Computed values

## Mn4Si7 (P-4c2), -0.8% uniaxial strain along [001]
HISS results
calculated band-gap energy: 1.56 eV
measured: unstrained Mn4Si7 (P-4c2): band gap = 0.6 eV (from intrinsic conduction above 500 C, compositions MnSi1.73 to MnSi1.75)

## Sr2PtH4 (I4/mmm)
PBEsol0 results
calculated band-gap energy: 2.08 eV

## LuZrSi2 (Amm2)
HSEsol results
calculated band-gap energy: 0.00 eV

## Bi$_3$SbTe$_6$ (R$\bar{3}$m), R-3m order with 17% unlike pairs
r²SCAN0 results
calculated band-gap energy: 1.37 eV